[r²SCAN+rVV10] monoclinic GaIn3S4 [Pm]: heat of formation = -0.7 eV per atom
[HSE06] CuGe2Si4As3 [Imm2]: crystallographic density D_x = 4.32 g/cm^3, energy above the convex hull of competing phases = 37 meV per atom
[HSE06] orthorhombic Be5Si2N6 [Pmm2], temperature: 300: largest principal value of the lattice thermal conductivity tensor at 300 K (HSE06, phonon BTE) = 131.02 W/m-K, mean lattice contribution to the thermal conductivity at 300 K with all elements monoisotopic (Boltzmann equation, HSE06) = 96.84 W/m-K, proportion of heat-carrying phonon scattering due to 4-phonon interactions at 300 K (Peierls-Boltzmann equation, HSE06 hybrid functional) = 2.7 %, Λ_50 at 300 K (phonon BTE, HSE06) = 105.1 nm, BTE-calculated a-axis lattice thermal conductivity κ_L at T = 300 K at the HSE06 level = 84.59 W/m-K, κ_ph,b (300 K, HSE06 BTE) = 131.02 W/m-K
[HSE06] trigonal HgS [P3121]: heat of formation = -0.2 eV per atom [experiment: formation enthalpy -58.2 kJ/mol (298 K, red form)]